We ran r2SCAN on Ti3O4 (I4/mmm) and found that its bulk elastic modulus is 233 GPa.
We ran r2SCAN on AcMnO3 (Pm-3m) and found that its E_form is -3.02 eV atom⁻¹.
We ran r2SCAN+rVV10 on ScPtBi (F-43m) and found that its computed band-gap energy is 0.00 eV.
We ran Boltzmann equation in r2SCAN on MgSiAsP (I212121) and found that its ratio of coherence conductivity κc to total lattice thermal conductivity κL at 300 K (BTE with the r2SCAN functional) is 0.62 %, its lattice thermal conductivity anisotropy κ_max/κ_min at 300 K (r2SCAN) is 1.16, its r2SCAN phonon thermal conductivity κph in the direction of poorest heat conduction at 300 K is 16.45 W/(m K), its mean relative phonon linewidth at 300 K (r2SCAN) is 0.6 % and its direction-averaged lattice contribution to the thermal conductivity at 300 K from Boltzmann transport theory at the r2SCAN level is 17.66 W/(m K).
We ran r2SCAN on Ni2ZnSi2 (10-10) (P-3m1) (spin polarization neglected) and found that its work function is 4.56 eV.
We ran r2SCAN on Hf3InO (130) (Cmcm) and found that its work function is 3.88 eV.
We ran phonons at Γ and the response to a field (r2SCAN+rVV10) on K2CuNbS4 (Fddd) and found that its ε_static as supplied to AMSET is 7.5 and its effective polar-mode energy Epo is 20 meV.
When chalcopyrite MgSnAs2 is calculated with phonons at Γ and the response to a field (r2SCAN+rVV10), the ε_static as supplied to AMSET is 12.0 and the effective polar-mode energy Epo is 31 meV.
We ran fully quasi-harmonic phonons in HSE06 (with r2SCAN's k-mesh correction) on Mg2GaPN4 (Pmn2_1) and found that its full-QHA orientation-averaged linear expansion coefficient αL at 300 K with the HSE06 hybrid functional is 4.3 ×10⁻⁶ K⁻¹.
When UHfZr2C4 (R3m) is calculated with r2SCAN, the net magnetization is 0.00 μB/atom.
When GdCo2In (Pmma) is calculated with r2SCAN+DMFT at 600 K with a fixed double counting, paramagnetic, with an assumed rate for phonons, the ρ_DMFT(600 K) is 75.3 μΩ-cm.
We ran r2SCAN+rVV10 on BaCaHf2O6 (I4mm) and found that its E_form is -3.64 eV atom⁻¹.
When Ta6Fe16Si7 (Fm-3m) is calculated with PBEsol, the computed band-gap energy is 0.00 eV.
We ran r2SCAN+rVV10 on Sb8Se3 (R-3m) and found that its net magnetization is 0.00 μB/atom.
When CaAu3Ge (P4/nmm) is calculated with r2SCAN+rVV10, from the Fermi surface, the ⟨ωp⟩ is 4.57 eV.
When ZrMoGe (Pnma) is calculated with r2SCAN, the net magnetization is 0.00 μB/atom.
We ran r2SCAN on UAl (101) (Pmma) and found that its specific surface energy is 1.48 J m-2.
When Nb5Ge3B (0001) (P6_3/mcm) is calculated with r2SCAN, the specific surface energy is 2.13 J m-2.
When Zn3TeSe2 (Cc) is calculated with r2SCAN+rVV10, the largest principal value of the r2SCAN BTE lattice thermal conductivity tensor at 300 K is 11.87 W/(m K).
When Y2Sc2Hg2O (I4/mmm) is calculated with Boltzmann equation in the hybrid HSE06 (remark: without scattering by electrons; metallic, and in good metals electrons carry most of the heat; the lattice part leaves out scattering by electrons, so may be too high), the lattice thermal conductivity anisotropy ratio κ_max/κ_min at 300 K (BTE, HSE06) is 2.13, the LTC in the most thermally resistive direction at 300 K from the phonon Boltzmann equation at the HSE06 level is 4.06 W/(m K), the HSE06-BTE ⟨κl⟩ at 300 K is 7.11 W/(m K) and the average lattice thermal conductivity at 300 K for a grain size of 20 nm (HSE06) is 2.58 W/(m K).
We ran LDA on HfTeS (P3m1) and found that its E_form is -1.20 eV atom⁻¹.
When AgIn2AsTe2 (I-4m2) is calculated with Slack's formula on r2SCAN+rVV10's elastic constants, the lattice thermal conductivity at 300 K from the Slack model is 1.3 W/(m K).
We ran a model fitted to full electron-phonon transport (PBEsol, on bands fitted to HSE06's, with spin-orbit coupling) on Zn2TeSe (I-42d) and found that its peak directionally averaged thermoelectric power factor for holes, predicted by a model fit to full matrix elements is 11 μW/(cm K²).
When Ir2BrCl5 (Cm) is calculated with time-dependent r2SCAN, the main peak position of the TDDFT energy-loss function is 23.4 eV.